Computed values

Crystal  Symmetry  Functional  Remark  Result  measured
rhombohedral K2Mg(CO3)2 (potassium magnesium carbonate)  R-3m  r²SCAN  -  mass per unit volume 2.81 g/cm³; E_hull (compound itself excluded from the hull) -12 meV per atom; cohesive energy 5.30 eV per atom  density 2.671 g/cm³ (single crystal)
monoclinic O5 Pr4 Se1  Cm  r²SCAN  without LO-TO splitting  highest Γ-point phonon frequency 512 cm⁻¹  -
trigonal Li1 Te2 Ti1  P-3m1  r2SCAN+rVV10  the magnetic order is undecided  largest local moment 0.93 μB; magnetization 0.12 T; energy of the lowest non-ferromagnetic order relative to the ferromagnetic state 2 meV per magnetic atom  -
rhombohedral Ba2 Bi1 Nb1 O6  R-3  DD-RSH-CAM with spin-orbit coupling  -  calculated E_g^dir − E_g (DD-RSH-CAM) 0.03 eV  -
hexagonal CsC8 (cesium graphite)  P6/mmm  linear response in r2SCAN  -  λ_ep 0.37  -
monoclinic Li2 S4 Sb1 Y1  C2  HSE  -  E_form -1.4 eV per atom  -
orthorhombic ScOBr (scandium oxybromide)  Pmmn  r²SCAN  -  calculated band gap 3.7 eV  -
hexagonal Be1 Li1 Si1  P-6m2  r²SCAN  -  E_form -0.1 eV per atom  -